Pt3Si(11-1)/Cu(111) interface
functional: r²SCAN+rVV10
work of separation: 3.40 J/m²
minimum distance across the interface d_min: 2.37 Å
contact potential difference Φ(Pt3Si) − Φ(Cu): 0.539 eV

BaWO4(001) with a Ni(111) overlayer
functional: r²SCAN+rVV10
remark: this method failed a lab check: a work of adhesion's change between two substrates
work of separation: 0.750 J/m²
W_ad (capped at 2γ_metal): 0.748 J/m²
angle of contact: 134 °

Al(111)/RbLuO2(10-14) interface
functional: r²SCAN+rVV10
remark: this method failed a lab check: work of separation
work of separation: 0.897 J/m²

F-43m BAs(110) on I4mm BaSrTi2O6(100) [perovskite (110)]
functional: r²SCAN+rVV10 with HSE06 band edges
valence band discontinuity ΔE_v (positive if higher in BAs): 3.11 eV
conduction band discontinuity ΔE_c (positive if higher in BAs): 1.56 eV

TiO2(100) (P42/mnm)/monoclinic ZrO2(110) stack
functional: r²SCAN+rVV10 with HSE06 band edges
valence band discontinuity ΔE_v (positive if higher in TiO2): -0.188 eV
conduction band discontinuity ΔE_c (positive if higher in TiO2): -2.01 eV

monoclinic MoO2(100)/TaVO5(100) interface, lattice match 2
functional: r²SCAN+rVV10
remark: this method failed a lab check: work of separation
work of separation: 0.633 J/m²

RbTbS2(10-14)/SnO2(101) stack, lattice match 2
functional: r²SCAN+rVV10 with HSE06 band edges
remark: 4f levels left out
valence band discontinuity ΔE_v (positive if higher in RbTbS2): 2.04 eV
conduction band discontinuity ΔE_c (positive if higher in RbTbS2): 2.31 eV

IrGe(001)/cubic BN(100) interface
functional: r²SCAN+rVV10
remark: this method failed a lab check: work of separation
work of separation: 2.86 J/m²